Simulation summary

Formula	Space group	System	Theory	Remark	Result
cubic BAs	F-43m	Mn on B's site, net spin 4 μB at charge 0 and 5 μB at charge -1	HSE06	such barriers missed their lab check, and real ones can be far lower	Eb (Marcus), hole capture, q = -1 0.43 eV
hexagonal La2O3	P-3m1	N on O's site next to Si on La's site, charge -2, at a 6-fold site of O, C1 but nearly Cs symmetry, local vibrational mode: the 2nd highest of 3, mainly a stretch of O-Si	r²SCAN	-	fractional contribution to the mode's kinetic energy from the larger contributor of 2 oxygen atoms 1.76 Å from the defect's silicon 0.43; fraction of the mode's kinetic energy localized on the defect's Si atom 0.34; fractional contribution to the mode kinetic energy from an O atom in the neighbourhood of the defect 0.04; mode kinetic energy fraction on O at 1.76 Å from the defect Si atom (lower value of 2 such neighbors) 0.04; polar angle θ of the displacement relative to c (defect Si) 64 degrees
unmodified AlN (10-10) surface	-	ordered monolayer of the thiol C12H10S (R-SH → RS* + H*, R = biphenyl-4-yl, H* on a surface anion), coverage 2.59 molecules nm⁻², 2 per surface cell	BEEF-vdW on rev-vdW-DF2 geometries	this kind of calculation missed its lab check; such changes were mostly too negative	change in work function after coating, taken as the vacuum-level step with band bending neglected -0.41 eV
amorphous ternary oxide containing gallium and zinc in a mole ratio of 2 to 1	-	O atom (bonded to 2 Ga and 2 Zn; to 1 Ga and 2 Zn without the defect; 3.99 Å from the defect) at interstitial H (charge +1; as a hydroxyl; nearest metals Ga at 2.5 Å, Zn at 2.6 Å, Ga at 3.2 Å, Zn at 3.3 Å and Ga at 3.3 Å)	r²SCAN	not checked against measurements; a learned potential made the glass; includes a lasting rearrangement of the glass; without the cell's charged background, about 0.2 eV higher per unit of positive charge; with the core hole its sign may differ	O 1s XPS binding energy shift (initial-state approximation) referenced to the mean of all O sites in the defect-free film -0.18 eV; ΔEB(O 1s, initial state) with respect to the same site in the defect-free cell 1.20 eV
bare MgO(100)	-	ordered monolayer of the sulfonic acid C18H38O3S (R-SO3H → RSO3* + H*, R = octadecyl, H* on a surface anion), 4.55 molecules per nm², 2 per cell	rev-vdW-DF2	-	no. of gauche bonds in tails 0 per cell; average number of bonds to the surface 2 per molecule; mean O_ads–Mg_surf bond length 2.05 Å
Si vacancy with 4 N in place of 4 C beside it near the interface of nitrided SiO2 on the polar faces of 4H-SiC	-	3.2 Å inside 4H-SiC at interface 1 with nitrided SiO2 (Si face, (0001))	r²SCAN	one site in one model; shallow levels aren't counted	q(EF = E_VBM), 4H-SiC 2 e; equilibrium defect charge with EF aligned to the bottom of the conduction band of 4H-SiC 0.00 e
H at an interstitial site in amorphous In-Mg oxide (In:Mg = 5:1 at. ratio)	-	145-atom cell, configuration 2	HSE06 (relaxed in HSE06) + transition-state theory with r²SCAN prefactors	a learned potential made the glass; the activation energy is too high, to judge by measurements on In-Ga-Zn oxides	Arrhenius Ea of defect diffusivity D, charge +1, 100–400 °C 1.49 eV; log10 D0 (cm²/s), q = +1, 100–400 °C -0.8
single cobalt adatom at an A-type step, with its square microfacet, on Rh(111)	-	-	r²SCAN+rVV10	this method missed its lab check on barriers; the slab's magnetism may be an artefact	terrace hopping barrier, upper terrace 0.138 eV; migration barrier along the step bottom, by hopping 0.570 eV; step-edge crossing barrier for a downward hop, referenced to the adatom at the upper edge 0.462 eV; EES (hopping), descent saddle relative to terrace saddle 0.475 eV; step-down diffusion barrier via atomic exchange, relative to the upper-edge site 0.408 eV; Schwoebel barrier for exchange at the step edge (descent saddle less terrace saddle) 0.421 eV
4H-SiC	-	V_C-V_Si, most favourable atomic arrangement for each defect charge	DD-r²SCAN	the spin is unsure; not checked against measurements	relaxation volume of the defect with charge 0 -1.2 Å3; slope of the defect formation energy versus biaxial strain in the (001) plane (tensile positive) for charge state 0 7 meV/%; minimum ∂E_form/∂ε over orientations, uniaxial tension along [100] with lateral relaxation, charge state 0 -25 meV/%; dE_f/dε for uniaxial stress ∥ [100] (ε > 0 in tension, q = 0, max. over orientations) 58 meV/%
amorphous Ga-Zn oxide (Ga:Zn = 1:5)	-	O atom (bonded to 1 Ga and 2 Zn; 2.76 Å from the defect) at an O vacancy (charge +2; the missing O was bonded to 2 Ga and 1 Zn; nearest metals Ga at 2.1 Å, Zn at 2.6 Å, Zn at 3.0 Å, Ga at 3.3 Å and Zn at 3.4 Å)	r²SCAN	such values missed their lab check; a learned potential made the glass	¹⁷O quadrupolar coupling constant C_Q 6.52 MHz; EFG tensor asymmetry 0.79
[TeO2(H3SiO4)(OH)3]²⁻(aq)	-	octahedral, singlet, ligand bound by 1 O, protonated at O ×3; ligand, in any protonation state: silicate	ωB97M-V/SMD//B3LYP-D4 with no outer waters	-	highest occupied molecular orbital (HOMO) energy -9.677 eV; energy of the lowest unoccupied molecular orbital (which may be diffuse) 0.205 eV; implicit-solvent free energy of solvation -861.9 kJ mol⁻¹; electric dipole moment with respect to the center of mass 5.22 D
the gas-phase oxidative addition NiCl2 + HI → NiHCl2I	-	-	ωB97X-D3(BJ)	-	Hirshfeld charge of Ni in the first reactant 0.41 e; length of the iodine–hydrogen bond that reacts in the second reactant 1.61 Å; second-reactant Mayer bond order for the I–H bond that undergoes reaction 0.99; Hirshfeld charge of the iodine atom in the second reactant -0.06 e
Ru(0001) + 1/4 ML O (hcp hollows, 2×2)	-	band of the bend of CH bonded to two C and two Ru (one mode per cell) at the reacting site after the step RuCp2 → C10H9Ru* + H* (RuCp2 dissociates at a C-H bond of a ring), cell area 1.0 nm²	r²SCAN+rVV10	not checked against measurements; the product may have lower forms	integrated IR absorption intensity per cell, polarised along the surface normal 7.8 km/mol
amorphous In-Ga-Zn-O (In:Ga:Zn = 10:1:1)	-	O atom (neighbours In at 2.01 Å (which has 5 O), In at 2.08 Å (6 O); 3.85 Å from the defect) at an O vacancy (charge +2; the missing O was bonded to 2 In and 1 Ga; nearest metals Ga at 1.3 Å, In at 2.4 Å, In at 2.5 Å, Zn at 2.9 Å and In at 3.3 Å)	r²SCAN ΔSCF	not checked against measurements; a learned potential made the glass; includes a lasting rearrangement of the glass; without the cell's charged background, about 0.2 eV higher per unit of positive charge	O 1s binding energy relative to the average for oxygen in the defect-free film -1.05 eV
amorphous In-Ga-Zn-O (In:Ga:Zn = 1:2:1)	-	Ga atom (neighbours O at 1.84, 1.89, 1.94, 2.04 and 2.04 Å; nearest metal Zn at 2.83 Å; 4.02 Å from the defect) at an O vacancy with one H 2.0 Å away (charge 0; as H on metal; the missing O was bonded to 2 Ga and 1 Zn; the metals nearest to the vacant site are Ga at 1.6 Å, Zn at 2.1 Å, Ga at 2.3 Å, Ga at 3.1 Å and Zn at 3.1 Å)	r²SCAN	a learned potential made the glass; this form is never the stable one in HSE06	s contribution to the local spin moment in the PAW sphere 0.001 electrons; on-site p spin magnetisation within the PAW radius 0.002 electrons; d-projected spin population within the atomic PAW sphere 0.001 electrons
initially adsorbate-free p(2×2) asymmetric-dimer Si(100) slab with Cl added at an areal density of 10.2 nm⁻²	-	one impact of a neutral 15 eV Ar atom, normal incidence, aimed at a point 0.1 Å from the middle of the widest gap between the top atoms, trajectory passing 0.29 Å from Cl 1.1 Å below the top and 0.60 Å from Si 3.0 Å below the top, slab at 0 K, depth measured down from the host's highest atom, negative above it	r²SCAN molecular dynamics	one trajectory, not a mean	projectile depth position (t = 89.6 fs) -0.49 Å; projectile depth position (t = 128.6 fs) -0.82 Å; projectile depth position (t = 206.6 fs) -1.67 Å; projectile depth position (t = 284.6 fs) -2.54 Å; projectile depth position (t = 323.6 fs) -2.99 Å; projectile depth position (t = 407.6 fs) -3.99 Å